NbW (space group Cmmm), (100) surface, 11.2 Å film
functional: DFT (PBEsol)
surface energy: 3.68 J/m²

orthorhombic titanium niobium silicide TiNbSi2 (space group Cmmm, No. 65), (010) surface plane, t_film = 4.5 Å
functional: PET-OMAD-S (machine-learned potential)
surface energy: 1.20 J/m²

monoclinic MgSiO3 (magnesium metasilicate) (space group C2/m, No. 12), (100) surface plane, t_film = 15.6 Å
functional: MACE-MPA-0+D3(BJ) (machine-learned potential)
surface energy: 1.24 J/m²

TaW2 (space group Fmmm), (001) surface, 20.3 Å film
functional: DFT (PBEsol)
surface energy: 3.50 J/m²

monoclinic ordered Hf0.5Zr0.5N (space group C2/m, No. 12), (010) surface plane, t_film = 4.8 Å
functional: PW91
remark: doubtful: it includes the strain energy of another functional's geometry
surface energy: 2.86 J/m²

TlVO3 (space group Pbcm), (010) surface, 21.9 Å film
functional: PBE+U
remark: doubtful: it includes the strain energy of another functional's geometry
surface energy: 0.22 J/m²

L12 Fe3Al, (111) surface plane, t_film = 4.2 Å
functional: DFT-LDA
remark: doubtful: it includes the strain energy of another functional's geometry
surface energy: 2.46 J/m²

fluorite-type CoSi2 (space group Fm-3m), (111) surface, 6.1 Å film
functional: DFT (PBEsol)
surface energy: 1.67 J/m²

trigonal ordered GaP0.5As0.5 (space group P3m1, No. 156), (11-20) surface plane, t_film = 4.0 Å
functional: DFT (PBE)
surface energy: 0.45 J/m²

monoclinic Ag-Cu-Sn compound AgCu2Sn (space group P21/m, No. 11), (010) surface plane, t_film = 6.7 Å
functional: revPBE
surface energy: 0.80 J/m²

Zn2SeTe (space group P3m1), (11-20) surface, 6.2 Å film
functional: DFT (PBEsol)
surface energy: 0.31 J/m²

tetragonal sodium lithium gallium hydride NaLiGaH2 (space group I4mm, No. 107), (110) surface plane, t_film = 4.3 Å
functional: DFT (PBE)
surface energy: 0.32 J/m²